DFT results

r2SCAN+rVV10 run on Laves phase Bi2Cs (Fd-3m) finished: Bi 6s partial density of states at the Fermi level per eV per Bi atom = 0.030, Bi 6p partial density of states at the Fermi level per eV per Bi atom = 0.57
r2SCAN run on TiVWMn (F-43m) finished: Ti 3d partial density of states at the Fermi level per eV per Ti atom = 0.67, V 3d partial density of states at the Fermi level per eV per V atom = 0.71, W 5d partial density of states at the Fermi level per eV per W atom = 0.32, Mn 3d partial density of states at the Fermi level per eV per Mn atom = 0.55
r2SCAN run on tetragonal RhFe2Hf3 (P4/mmm) finished: Hf 5d partial density of states at the Fermi level per eV per Hf atom = 0.32, Fe 3d partial density of states at the Fermi level per eV per Fe atom = 0.41, Rh 4d partial density of states at the Fermi level per eV per Rh atom = 0.40
r2SCAN run on hexagonal Sn3PdRu2Mg3 (P-62m) finished: Ru 4d partial density of states at the Fermi level per eV per Ru atom = 0.81, Pd 4d partial density of states at the Fermi level per eV per Pd atom = 0.10, Sn 5s partial density of states at the Fermi level per eV per Sn atom = 0.049, Sn 5p partial density of states at the Fermi level per eV per Sn atom = 0.43
r2SCAN run on monoclinic Cu3Ca2SrBaTlO9 (Pm) finished: Tl 6s partial density of states at the Fermi level per eV per Tl atom = 0.008, Tl 6p partial density of states at the Fermi level per eV per Tl atom = 0.009, Ba 5d partial density of states at the Fermi level per eV per Ba atom = 0.004, Sr 4d partial density of states at the Fermi level per eV per Sr atom = 0.007, Ca 3d partial density of states at the Fermi level per eV per Ca atom = 0.004, Cu 3d partial density of states at the Fermi level per eV per Cu atom = 0.38
r2SCAN run on LaPd2Pt3 (P6/mmm) finished: La 5d partial density of states at the Fermi level per eV per La atom = 0.20, La 4f partial density of states at the Fermi level per eV per La atom = 0.038, Pd 4d partial density of states at the Fermi level per eV per Pd atom = 0.62, Pt 5d partial density of states at the Fermi level per eV per Pt atom = 0.82
r2SCAN run on tetragonal IrLaGeP (P4/nmm) finished: La 5d partial density of states at the Fermi level per eV per La atom = 0.33, La 4f partial density of states at the Fermi level per eV per La atom = 0.085, Ir 5d partial density of states at the Fermi level per eV per Ir atom = 0.34, Ge 4s partial density of states at the Fermi level per eV per Ge atom = 0.081, Ge 4p partial density of states at the Fermi level per eV per Ge atom = 0.15, P 3p partial density of states at the Fermi level per eV per P atom = 0.26
r2SCAN run on tetragonal CuTiHf2 (P4/mmm) finished: Hf 5d partial density of states at the Fermi level per eV per Hf atom = 0.82, Ti 3d partial density of states at the Fermi level per eV per Ti atom = 0.53, Cu 3d partial density of states at the Fermi level per eV per Cu atom = 0.078
r2SCAN run on Mo4Rh3Pt2 (C2/m) finished: Mo 4d partial density of states at the Fermi level per eV per Mo atom = 0.85, Rh 4d partial density of states at the Fermi level per eV per Rh atom = 0.56, Pt 5d partial density of states at the Fermi level per eV per Pt atom = 0.35
r2SCAN run on orthorhombic dichromium phosphide (Cr2P) (Pnma) finished: Cr 3d partial density of states at the Fermi level per eV per Cr atom = 0.82, P 3p partial density of states at the Fermi level per eV per P atom = 0.17
r2SCAN run on Ti3Ni2Pd2P4 (Pm) finished: Ti 3d partial density of states at the Fermi level per eV per Ti atom = 0.51, Ni 3d partial density of states at the Fermi level per eV per Ni atom = 0.22, Pd 4d partial density of states at the Fermi level per eV per Pd atom = 0.091, P 3p partial density of states at the Fermi level per eV per P atom = 0.073
r2SCAN run on monoclinic Pt8CrV2 (C2/m) finished: V 3d partial density of states at the Fermi level per eV per V atom = 1.62, Cr 3d partial density of states at the Fermi level per eV per Cr atom = 0.92, Pt 5d partial density of states at the Fermi level per eV per Pt atom = 0.52